Simulation summary

Compound; Symmetry; Functional; Result; measured
Ca4AsP2; I-42d, tetragonal; r²SCAN; states at the Fermi level 0.77 per eV per atom; -
K3NaCr2O8; C2/c, monoclinic; r2SCAN shifted to the HSE06 gap; "refractive index at 589 nm (along a) 1.89; refractive index at 589 nm (along b) 1.90; refractive index at 589 nm (along c) 1.93"; K3NaCr2O8 (hexagonal, P-3m1): refractive index = 1.7278 (at 589 nm, in the basal plane), refractive index = 1.7361 (at 589 nm, along c)